{"formula": "the gas-phase reaction HN(CH3)2 + cyclo[OSiH2OSiH2OSiH2OSiH2] → CH3N(CH3)SiH2OSiH2OSiH2OSiH2OH", "case": "second reactant: a molecular model of a siloxane ring of four Si; surface modeled: silica", "xc": "ωB97X-D3(BJ)", "activation entropy at 298 K and 1 bar relative to the separated reactants on the singlet surface [J/(mol K)]": -192.1, "ZPE correction to the singlet barrier height measured from the isolated reactants [kJ/mol]": 4.9}
{"formula": "the gas-phase ligand exchange MoO2(acac)2 + Si2H6 → MoH(O)2(acac) + CH3C(O)CHC(CH3)OSiH2SiH3", "case": "acac: acetylacetonate", "xc": "ωB97X-D3(BJ)", "activation entropy at 298 K and 1 bar relative to the separated reactants on the singlet surface [J/(mol K)]": -175.8, "ZPE correction to the singlet barrier height measured from the isolated reactants [kJ/mol]": 6.1}
{"formula": "gas-phase oxidative addition Ru(tmm)(CO)2 + SiH2Cl2 → Ru(SiH2Cl)(tmm)Cl(CO)2", "case": "tmm: trimethylenemethane", "xc": "ωB97X-D3(BJ)", "activation entropy at 298 K and 1 bar relative to the separated reactants on the singlet surface [J/(mol K)]": -190.3, "ZPE correction to the singlet barrier height measured from the isolated reactants [kJ/mol]": 5.8}
{"formula": "the gas-phase oxidative addition Ir(C2H4)(acac) + NH3 → IrH(C2H4)(acac)(NH2)", "case": "acac: acetylacetonate", "xc": "ωB97X-D3(BJ)", "activation entropy at 298 K and 1 bar relative to the separated reactants on the singlet surface [J/(mol K)]": -157.1, "ZPE correction to the singlet barrier height measured from the isolated reactants [kJ/mol]": 0.1}
{"formula": "gas-phase silylation Pt(CH3)3Cp + SiH4 → Pt(SiH3)(CH3)3 + CpH", "xc": "ωB97X-D3(BJ)", "activation entropy at 298 K and 1 bar relative to the separated reactants on the singlet surface [J/(mol K)]": -169.6, "ZPE correction to the singlet barrier height measured from the isolated reactants [kJ/mol]": 2.5}
{"formula": "gas-phase ligand exchange MoH2Cp2 + SiH3N(CH3)2 → MoH(N(CH3)2)Cp2 + SiH4", "xc": "ωB97X-D3(BJ)", "activation entropy at 298 K and 1 bar relative to the separated reactants on the singlet surface [J/(mol K)]": -202.0, "ZPE correction to the singlet barrier height measured from the isolated reactants [kJ/mol]": 1.4}
{"formula": "gas-phase reaction CH3CH2SH + Si(NH2)(OSiH3)3 → NH3 + Si(OSiH3)3(SCH2CH3)", "case": "second reactant: a molecular model of an amino group on oxide; surface modeled: silicon oxynitride", "xc": "ωB97X-D3(BJ)", "activation entropy at 298 K and 1 bar relative to the separated reactants on the singlet surface [J/(mol K)]": -225.9, "ZPE correction to the singlet barrier height measured from the isolated reactants [kJ/mol]": 15.7}
{"formula": "gas-phase reaction Si(CH3)3(NHSi(CH3)3) + Si(OH)3(Si(OH)3) → Si(CH3)3(Si(OH)3) + Si(CH3)3(NHSi(OH)3)", "case": "second reactant: a molecular model of an oxygen vacancy, which is an Si-Si bond; surface modeled: silica", "xc": "ωB97X-D3(BJ)", "activation entropy at 298 K and 1 bar relative to the separated reactants on the singlet surface [J/(mol K)]": -259.1, "ZPE correction to the singlet barrier height measured from the isolated reactants [kJ/mol]": 18.6}
{"formula": "gas-phase reaction SiCl3(CH2CH2CH3) + Si(OH)(CH3)(OSiH3)2 → Si(CH3)(OSiH3)2(OSiCl2(CH2CH2CH3)) + HCl", "case": "second reactant: a molecular model of a silanol beside a methyl; surface modeled: a low-k organosilicate", "xc": "ωB97X-D3(BJ)", "activation entropy at 298 K and 1 bar relative to the separated reactants on the singlet surface [J/(mol K)]": -231.6, "ZPE correction to the singlet barrier height measured from the isolated reactants [kJ/mol]": 3.8}
{"formula": "bimolecular gas-phase exchange NbF₅ + SiH(CH₃)₃ → NbHF₄ + SiF(CH₃)₃", "xc": "ωB97X-D3(BJ)", "activation entropy at 298 K and 1 bar relative to the separated reactants on the singlet surface [J/(mol K)]": -164.5, "ZPE correction to the singlet barrier height measured from the isolated reactants [kJ/mol]": 4.3}
{"formula": "the gas-phase ligand exchange Ir(acac)(CO)2 + SiH2Cl2 → IrH(CO)2 + SiHCl2OC(CH3)(CHC(CH3)(O))", "case": "acac: acetylacetonate", "xc": "ωB97X-D3(BJ)", "activation entropy at 298 K and 1 bar relative to the separated reactants on the singlet surface [J/(mol K)]": -172.8, "ZPE correction to the singlet barrier height measured from the isolated reactants [kJ/mol]": 1.7}
{"formula": "gas-phase reaction SiCl(CH3)3 + Si(O)(OSiH3)3 → SiCl(CH2)(CH3)2 + Si(OH)(OSiH3)3", "case": "second reactant: a molecular model of a non-bridging oxygen, which is an Si-O radical; surface modeled: silica", "xc": "ωB97X-D3(BJ)", "S(TS) − S(separated reactants) at 298 K and 1 bar on the doublet spin surface [J/(mol K)]": -209.7, "ΔE_ZPE (doublet TS minus separated reactants) [kJ/mol]": -6.2}
{"formula": "gas-phase reaction HF + Si(NH2)4 → NH3 + SiF(NH2)3", "case": "second reactant: a molecular model of an amino group; surface modeled: silicon nitride", "xc": "ωB97X-D3(BJ)", "activation entropy at 298 K and 1 bar relative to the separated reactants on the singlet surface [J/(mol K)]": -143.1, "ZPE correction to the singlet barrier height measured from the isolated reactants [kJ/mol]": 9.5}
{"formula": "IrH(CO)₃ + H₂ → IrH₃(CO)₃ (gas phase, oxidative addition)", "xc": "ωB97X-D3(BJ)", "activation entropy at 298 K and 1 bar relative to the separated reactants on the singlet surface [J/(mol K)]": -86.7, "ZPE correction to the singlet barrier height measured from the isolated reactants [kJ/mol]": 3.1}
{"formula": "gas-phase reaction Al(CH3)3 + SiF(OH)(OSiH3)2 → Al(OSiF(OSiH3)2)(CH3)2 + CH4", "case": "second reactant: a molecular model of a silanol beside a fluoride; surface modeled: silica", "xc": "ωB97X-D3(BJ)", "activation entropy at 298 K and 1 bar relative to the separated reactants on the singlet surface [J/(mol K)]": -206.8, "ZPE correction to the singlet barrier height measured from the isolated reactants [kJ/mol]": 0.1}
{"formula": "SiH₃CH₃ + SiH₂ → CH₃SiH₂SiH₃ (insertion, gas phase)", "xc": "ωB97X-D3(BJ)", "activation entropy at 298 K and 1 bar relative to the separated reactants on the singlet surface [J/(mol K)]": -138.8, "ZPE correction to the singlet barrier height measured from the isolated reactants [kJ/mol]": 8.9}
{"formula": "gas-phase reaction WCl5 + cyclo[OSiH2OSiH2] → W(OSiH2OSiH2Cl)Cl4", "case": "second reactant: a molecular model of a siloxane ring of two Si; surface modeled: silica", "xc": "ωB97X-D3(BJ)", "S(TS) − S(separated reactants) at 298 K and 1 bar on the doublet spin surface [J/(mol K)]": -168.7, "ΔE_ZPE (doublet TS minus separated reactants) [kJ/mol]": 3.9}
{"formula": "RhCl(CO) + SiH₂Cl₂ → Rh(SiH₂Cl)Cl₂(CO) (gas phase, oxidative addition)", "xc": "ωB97X-D3(BJ)", "S(TS) − S(separated reactants) at 298 K and 1 bar on the triplet path [J/(mol K)]": -142.2, "ZPE(TS) − ZPE(separated reactants) for the triplet channel [kJ/mol]": -1.0}
{"formula": "the gas-phase ligand exchange SiCl4 + SiH4 → SiHCl3 + SiH3Cl", "xc": "ωB97X-D3(BJ)", "activation entropy at 298 K and 1 bar relative to the separated reactants on the singlet surface [J/(mol K)]": -125.9, "ZPE correction to the singlet barrier height measured from the isolated reactants [kJ/mol]": 7.3}
{"formula": "gas-phase conversion of MoO₂F₂ to MoO₂(SiCl₃)F via silylation by SiHCl₃ with release of HF", "xc": "ωB97X-D3(BJ)", "activation entropy at 298 K and 1 bar relative to the separated reactants on the singlet surface [J/(mol K)]": -158.0, "ZPE correction to the singlet barrier height measured from the isolated reactants [kJ/mol]": -5.1}
{"formula": "abstraction reaction In(CH₃)₃ + OH → In(CH₂)(CH₃)₂ + H₂O in the gas phase", "xc": "ωB97X-D3(BJ)", "S(TS) − S(separated reactants) at 298 K and 1 bar on the doublet spin surface [J/(mol K)]": -144.9, "ΔE_ZPE (doublet TS minus separated reactants) [kJ/mol]": -2.3}
{"formula": "gas-phase reaction BCl₃ + H₂O₂ → BCl₂OOH + HCl", "xc": "ωB97X-D3(BJ)", "activation entropy at 298 K and 1 bar relative to the separated reactants on the singlet surface [J/(mol K)]": -152.7, "ZPE correction to the singlet barrier height measured from the isolated reactants [kJ/mol]": -7.6}
{"formula": "gas-phase reaction Ru(cyclo[CHCHCHCHN])(EtCp) + Si(OH)4 → Ru(OSi(OH)3)(EtCp) + cyclo[CHCHCHCHNH]", "case": "second reactant: a molecular model of a silanol, in a model with no Si-H; surface modeled: silica", "xc": "ωB97X-D3(BJ)", "activation entropy at 298 K and 1 bar relative to the separated reactants on the singlet surface [J/(mol K)]": -182.5, "ZPE correction to the singlet barrier height measured from the isolated reactants [kJ/mol]": -6.9}
{"formula": "gas-phase oxidative addition Rh(C2H4)2(acac) + H2O → RhH(C2H4)2(acac)(OH)", "case": "acac: acetylacetonate", "xc": "ωB97X-D3(BJ)", "activation entropy at 298 K and 1 bar relative to the separated reactants on the singlet surface [J/(mol K)]": -146.6, "ZPE correction to the singlet barrier height measured from the isolated reactants [kJ/mol]": -4.1}